Q: What does DFT-PBEsol give for Ge2Si6TaW3 (C2/m) (remark: doubtful: it includes the strain energy of another functional's geometry)?
A: The formation energy is -0.34 eV/atom.

Q: What does SevenNet-0 (machine-learned potential) give for a two-dimensional crystal of Br3ClMgNi?
A: The formation energy is -1.11 eV/atom.

Q: What does AM05 give for AsGaIn3P3 (Pmm2)?
A: The formation energy is -0.24 eV/atom.

Task: estimate the DFT-r2SCAN result for trirutile CoO6Ta2 (moments aligned ferromagnetically).
Answer: formation energy -2.73 eV/atom

Q: What does MS2 give for O2TeY2 (I4/mmm) (remark: doubtful: it includes the strain energy of another functional's geometry)?
A: The formation energy is -3.16 eV/atom.

Q: What does DFT-r2SCAN give for BaPbRu2O6 (I-42m) (remark: doubtful: it includes the strain energy of another functional's geometry)?
A: The formation energy is -1.59 eV/atom.

Task: estimate the SevenNet-0 (machine-learned potential) result for InAl3N4 (P3m1).
Answer: formation energy -0.98 eV/atom

Task: estimate the DFT-PBEsol result for BrCsI2Pb (Pmmm) (initial space group P21/m).
Answer: formation energy -1.22 eV/atom

Task: estimate the DFT-PBEsol result for Al2GaInN4 (Cm).
Answer: formation energy -0.85 eV/atom

Task: estimate the DFT (LDA) result for ScNbAs2 (P-6m2).
Answer: formation energy -1.01 eV/atom

Task: estimate the PBE+rVV10L result for Ge2N4Sn (P21/m) (remark: doubtful: it includes the strain energy of another functional's geometry).
Answer: formation energy 0.04 eV/atom

Task: estimate the PET-OMat-S (machine-learned potential) result for MoNbS4 (P-6m2) (remark: doubtful: it includes the strain energy of another functional's geometry).
Answer: formation energy -0.92 eV/atom